transition-state theory on r2SCAN+rVV10 run on clean (0001) surface of ruthenium, reaction Ni(dmap)2 → C10H23N2NiO2* + H* (by C-H scission; Ni(dmap)2 = bis(1-dimethylamino-2-propoxo)nickel), at a gas pressure of 10 Pa, in a 1.57 nm² simulation cell (remark: this method missed its lab check on sticking probabilities; with estimated vibrations) finished: log10 of the reverse rate constant in s⁻¹ at 250 °C = 2.4, log10 γ (γ = reaction probability per collision) at 250 °C = 0.0
transition-state theory on r2SCAN+rVV10 run on OH-terminated monoclinic HfO2(-111) (2.3 terminal and 2.3 bridging OH nm⁻²), reaction [C4H9S]* + MoO2Cl2 → Cl* + [C4H9S]MoO2Cl* at a full inhibitor layer of butanethiol (bound by BuSH + OH* → C4H9S* + H2O; 3.8 per nm²), less one molecule per cell,, at a gas pressure of 10 Pa, in a 1.31 nm² simulation cell (remark: not checked against measurements; from a constrained structure, not a true saddle; in the adsorbed product the ligand only bridges to the surface; with estimated vibrations) finished: log10 of the reverse rate constant in s⁻¹ at 400 °C = 7.6
transition-state theory on r2SCAN+rVV10 run on clean (110) surface of tungsten, reaction Y(MeCp)3 → C18H20Y* + H* (by C-H scission; Y(MeCp)3 = tris(methylcyclopentadienyl)yttrium), at a gas pressure of 10 Pa, in a 1.13 nm² simulation cell (remark: this method missed its lab check on sticking probabilities; crowded by its periodic images) finished: log10 of the reverse rate constant in s⁻¹ at 250 °C = -0.2, log10 γ (γ = reaction probability per collision) at 250 °C = 0.0
transition-state theory on r2SCAN+rVV10 run on bare TiN(100), reaction [C4H9S]* + AlHMe2 → Me* + [C4H9S]AlHMe (AlHMe2 = hydridodimethylaluminium) at a full inhibitor layer of butanethiol (bound by BuSH → C4H9S* + ½ H2; 5.6 per nm²), 1.78 nm² cell, gas at 10 Pa (remark: not checked against measurements; from a constrained structure, not a true saddle; in the adsorbed product the ligand only bridges to the surface; other bonds change too; the reference layer relaxed to a lower form; the top may be a constrained point on the way into the layer; with estimated vibrations) finished: log10 of the reverse rate constant in s⁻¹ at 250 °C = 6.2
transition-state theory on rev-vdW-DF2//r2SCAN+rVV10 run on hydroxylated wurtzite ZnO(0001) (5.6 bridging OH/nm²), reaction O-H* + HfCp(NMe2)3 → O-Hf(C5H5)(NMe2)2* + HNMe2 (HfCp(NMe2)3 = (cyclopentadienyl)tris(dimethylamido)hafnium), at a gas pressure of 10 Pa, in a 1.08 nm² simulation cell (remark: this method missed its lab check on sticking probabilities; a lower path may exist; a lower, reacted state exists; other bonds change too; the polar slab has an unscreened field) finished: log10 of the reverse rate constant in s⁻¹ at 250 °C = 8.8, log10 γ (γ = reaction probability per collision) at 250 °C = 0.0
transition-state theory on r2SCAN+rVV10 run on clean (111) surface of copper, reaction [C5H7O2]* + HfCp(OMe)3 → OMe* + [C5H7O2]Hf(C5H5)(OMe)2* (HfCp(OMe)3 = (cyclopentadienyl)trimethoxohafnium) at a full inhibitor layer of acetylacetone (enol) (bound by Hacac → C5H7O2* + ½ H2; 2.7 per nm²), at a gas pressure of 10 Pa, in a 1.48 nm² simulation cell (remark: not checked against measurements; a higher saddle may lie on the way; a product has no bond to the surface, and might desorb; an unconfirmed saddle; with estimated vibrations) finished: log10 of the reverse rate constant in s⁻¹ at 250 °C = 1.1
transition-state theory on rev-vdW-DF2//r2SCAN+rVV10 run on bare Co(0001), reaction CoCp2 → C10H9Co* + H* (by C-H scission; CoCp2 = bis(cyclopentadienyl)cobalt) at a full inhibitor layer of butanethiol (bound by BuSH → C4H9S* + ½ H2; 6.1 per nm²), less one molecule per cell,, 1.47 nm² cell, gas at 10 Pa (remark: not checked against measurements; a higher saddle may lie on the way; an unconfirmed saddle; with estimated vibrations) finished: log10 of the reverse rate constant in s⁻¹ at 250 °C = 7.8, log10 γ (γ = reaction probability per collision) at 250 °C = -13.7
transition-state theory on ωB97M-V//r2SCAN+rVV10 run on amorphous Al2O3 surface bearing 7.2 OH groups per nm², reaction O-H* + SiMe2(NMe2)2 → O-SiMe2(NMe2)* + HNMe2 (SiMe2(NMe2)2 = bis(dimethylamino)dimethylsilane), at a gas pressure of 10 Pa, in a 1.11 nm² simulation cell (remark: r2SCAN+rVV10 missed its lab check on sticking probabilities; one patch of a glass that a learned potential made; the slab has a lower form) finished: log10 of the reverse rate constant in s⁻¹ at 250 °C = 0.8
transition-state theory on rev-vdW-DF2//r2SCAN+rVV10 run on w-CoO(0001) with a bridging OH density of 5.7 × 10¹⁴ cm⁻² (Co native oxide model), reaction MoCl5 → MoCl4* + Cl* at a full inhibitor layer of butanethiol (bound by BuSH + OH* → C4H9S* + H2O; 5.7 per nm²), at a gas pressure of 10 Pa, in a 1.40 nm² simulation cell (remark: not checked against measurements; a higher saddle may lie on the way; a surface atom is drawn up, over an unknown barrier; from a constrained structure, not a true saddle; its electronic state is in doubt; other bonds change too; the inhibitors move aside, over an unknown barrier; the top is only an upper limit; the top may be a constrained point on the way into the layer; this method nearly closes the oxide's gap; with estimated vibrations) finished: log10 of the reverse rate constant in s⁻¹ at 400 °C = -1.4
transition-state theory on r2SCAN+rVV10 run on GaN(0001) with three OH and one H2O per four surface Ga atoms, reaction O-H* + Ru(tmm)(CO)3 → O-Ru(CO)3(tmm·H)* (Ru(tmm)(CO)3 = tricarbonyl(trimethylenemethane)ruthenium), at a gas pressure of 10 Pa, in a 1.05 nm² simulation cell (remark: this method missed its lab check on sticking probabilities; includes a surface proton's move; other bonds change too; the polar slab has an unscreened field; the slab has a lower form; with estimated vibrations) finished: log10 of the reverse rate constant in s⁻¹ at 250 °C = 5.7
transition-state theory on rev-vdW-DF2//r2SCAN+rVV10 run on clean (110) surface of molybdenum, reaction Mo(CO)6 → Mo(CO)6* (between the inhibitors) at a full inhibitor layer of iodoethane (bound by EtI → C2H5* + I*; 2.6 per nm²), less one molecule per cell,, at a gas pressure of 10 Pa, in a 1.54 nm² simulation cell (remark: not checked against measurements; from a constrained structure, not a true saddle; the inhibitors move aside, over an unknown barrier; the top is only an upper limit; the top may be a constrained point on the way into the layer; with estimated vibrations) finished: log10 of the reverse rate constant in s⁻¹ at 250 °C = -14.5, log10 γ (γ = reaction probability per collision) at 250 °C = 0.0
transition-state theory on rev-vdW-DF2//r2SCAN+rVV10 run on bare TaN(100) (cubic, distorted), reaction MoCl5 → MoCl4* + Cl* at a full inhibitor layer of butylphosphonic acid (bound by BuPO3H2 → PC4H10O3* + ½ H2; 5.2 per nm²), less one molecule per cell,, at a gas pressure of 10 Pa, in a 1.54 nm² simulation cell (remark: not checked against measurements; each molecule is taken to wait as the bound ion; from a constrained structure, not a true saddle; the ideal slab's distortion is peculiar to this cell; the reference layer relaxed to a lower form; the top may be a constrained point on the way into the layer; with estimated vibrations) finished: log10 of the reverse rate constant in s⁻¹ at 400 °C = 3.9
transition-state theory on r2SCAN+rVV10 run on amorphous Si3N4 with 4.3 F and 4.3 NH per nm², reaction Ru(PhEt)(Et-chd) → Ru(PhEt)* + Et-chd (Ru(PhEt)(Et-chd) = (1-ethyl-1,4-cyclohexadiene)(ethylbenzene)ruthenium), 1.16 nm² cell, gas at 10 Pa (remark: this method missed its lab check on sticking probabilities; a higher saddle may lie on the way; a lower path may exist; an approximate top, which may be no true saddle; its edge-sharing tetrahedra may be unusually reactive; one patch of a glass that a learned potential made; the slab has a lower form) finished: log10 of the reverse rate constant in s⁻¹ at 250 °C = 1.7, log10 γ (γ = reaction probability per collision) at 250 °C = -16.2
transition-state theory on rev-vdW-DF2//r2SCAN+rVV10 run on clean NiAl (110) facet, reaction C4H9S* → C4H9* + S* at a full inhibitor layer of butanethiol (bound by BuSH → C4H9S* + ½ H2; 6.5 per nm²), 0.92 nm² surface unit cell (remark: r2SCAN+rVV10 missed its lab check on layers' densities and losses; the products may lie far above their lowest places; with estimated vibrations) finished: log10 of the reverse rate constant in s⁻¹ at 250 °C = 9.6
transition-state theory on r2SCAN+rVV10 run on amorphous MoO3 with 4.1 OH per nm² (a model of molybdenum's native oxide), reaction O-H* + HfCl4 → O-HfCl3* + HCl at a full inhibitor layer of pyridine (bound by pyridine → C5H4N* + H*; 2.0 per nm²), 1.46 nm² cell, gas at 10 Pa (remark: not checked against measurements; a structure isn't fully relaxed; from a constrained structure, not a true saddle; its electronic state is in doubt; one patch of a glass that a learned potential made; with estimated vibrations) finished: log10 of the reverse rate constant in s⁻¹ at 250 °C = 10.7